When HfCl4 adsorbed on pristine Ru(0001) (1.01 nm² supercell) is calculated with r2SCAN+rVV10, the shortest distance from the molecule's Hf to the surface's Ru is 2.54 Å, the shortest distance from the molecule's Cl to the surface's Ru is 2.45 Å, the elongation of the molecule's most stretched Hf-Cl bond on adsorption is 10 % and the net Bader charge of the adsorbed molecule is -0.32 e.